Q: What does r2SCAN+rVV10 give for the band of the bend of OH bonded to Si (mixed with the motion of the slab's own bonds; Si-O stretch of OH bonded to Si; the lower in wavenumber of 2 such; 2 modes per cell) at the reacting site before the step O-HfCl3* + MeNH2 → O-HfCl2(NHMe)* + HCl (earlier: HfCl4 binds at O-H and loses Cl as HCl) on α-cristobalite SiO2(101) slab bearing 4.9 single silanols (≡Si-OH) per square nanometer of surface (A_cell = 1.6 nm²) (remark: such values missed their lab check in r2SCAN+rVV10; less sure, as it couples to atoms that were held)?
A: The harmonic wavenumber of the band's lowest mode is 858 cm-1, the harmonic wavenumber of the band's highest mode is 875 cm-1, the harmonic wavenumber (as seen by a field normal to the surface) is 874 cm-1 and the harmonic wavenumber (as seen by a field parallel to the surface) is 861 cm-1.